Computed values

At the rev-vdW-DF2 level, subsurface interstitial O under the Si/Ti-terminated Ti5Si3(0001) surface (2.1 O atoms/nm², most stable site 2.15 to 4.3 Å deep) shows a frozen-host frequency of the lowest-lying of the three vibrational modes of the oxygen atom of 386 cm^-1, a middle of three vibrational eigenfrequencies with only the O atom free to move of 399 cm^-1 and a wavenumber ν̃ of the highest of three localised oxygen vibrations in a static lattice of 400 cm^-1.

According to r2SCAN-D4//ωB97X-D3(BJ), the gas-phase dissociative ionization e⁻ + NbF5(OMe2) → NbF4(OMe2)⁺ + F + 2 e⁻ (remark: not checked against measurements) has a thermochemical threshold at 0 K of 12.38 eV.

At the HSE06 on r2SCAN geometries level, an O atom (bonded to 1 Ga and 3 Zn; 2.89 Å from the defect) at an O vacancy holding two H (charge +2; as one H on metal and a hydroxyl; the missing O was bonded to 1 Ga and 3 Zn; nearest metals Ga at 1.7 Å, Zn at 2.1 Å, Zn at 2.3 Å, Zn at 2.9 Å and Ga at 3.4 Å) in amorphous Ga-Zn oxide (Ga:Zn = 1:2) (remark: such values missed their lab check; a learned potential made the glass) shows a ¹⁷O quadrupolar coupling constant C_Q of -2.88 MHz.

At the DFT-PBEsol level, the Si solute atom at the (111) surface of Ir in Fm3̄m (unreconstructed, with the B step (close-packed, with a triangular microfacet), on the vicinal (332) surface with terraces 12.5 Å wide, one Si per 8.1 Å of step, with Si in place of a step-edge Ir atom) shows a Δz above the unrelaxed step-edge atoms of -0.21 Å, a lateral offset from the unrelaxed step edge toward the lower terrace of -0.24 Å and a shortest silicon-iridium distance of 2.45 Å.

According to RPBE on r2SCAN+rVV10 geometries, a shorted Hf₀.₅Zr₀.₅O₂-based FeCAP (Pca21 phase, (111) orientation) with Rh(111) electrodes (6 cation planes thick, ordered alloy, fcc Rh strained to fit the film, abrupt single-domain model, polarization counted from cubic fluorite, with 1 O added for each outermost cation at its top interface, polarized toward the top interface) (remark: not checked against measurements; includes any change in the interface's reconstruction) has an excess-oxygen formation energy at the initially stoichiometric interface (uncorrected, chemical potential set by O₂ at 0 K) of -1.40 eV per O added.

At the DFT-HSE06 level, Li on Zn's site next to Zn on Ga's site in InGaZnO4 in P2/m (Ga and Zn ordered in rows, charge +1, spin 3/2, about C1 symmetry, nucleus: O with 1 Ga at 1.91 Å, 1 Li at 1.97 Å and 1 Zn at 2.03 Å, with the most spin) shows an a_iso(¹⁷O) of -16.8 MHz, a ¹⁷O anisotropic hfi parameter (A∥ − a)/2 of -42.0 MHz, a C_Q(¹⁷O) of -13.7 MHz, an asymmetry parameter η of 0.35, an integrated spin magnetization in the atom's Voronoi volume of 0.835 electrons and a PAW-sphere s spin population of the atom of 0.012 electrons.

At the B2GP-PLYP-D3(BJ)//ωB97X-D3(BJ) level, the gas-phase dissociative ionization e⁻ + CoEt(CO)4 → CoEt(CO)3 + CO⁺ + 2 e⁻ (remark: not checked against measurements) shows a thermochemical threshold at 0 K of 15.16 eV.

According to r2SCAN+rVV10//rev-vdW-DF2, NiCp(NO) adsorbed on Si-terminated NiSi2(111) precovered with 2.6 N(CH3)2 per nm² (1.15 nm² cell) (remark: the same calculation in rev-vdW-DF2 missed its lab check on clean surfaces) has a ΔE_ads (negative for stable adsorption) of -1.50 eV and a coverage-induced change in adsorption energy from the clean surface (positive if weaker) of 0.34 eV.